Computed values

CaPtSn [P31m, #157], As_Sn defect, 1 in every 9 substituted by HSE03 => density of states within about 0.4 eV of the Fermi energy 0.388 states/eV per atom
GeSi4C2 [Cm, #8], neutral V_Si defect (site 7 of 8), simulation box of 42 atoms by r2SCAN => density of states within about 0.4 eV of the Fermi energy 0.149 states/eV per atom